DFT results

GGA-PBE run on Al2BGaSb4 (P3m1) finished: N(E) within ~0.4 eV of E_F = 0.070 states/eV per atom
PBE+D3(BJ) run on Au3Cu (P4/mmm) finished: N(E) within ~0.4 eV of E_F = 0.283 states/eV per atom
r2SCAN meta-GGA run on ordered InP0.5As0.5 (R-3m), Si_As defect, x_Si = 14.3% finished: N(E) within ~0.4 eV of E_F = 0.426 states/eV per atom
rev-vdW-DF2 run on CuO4Sn3 (P4mm), Al_Sn defect (site 1 of 3), x_Al = 8.33% finished: N(E) within ~0.4 eV of E_F = 0.116 states/eV per atom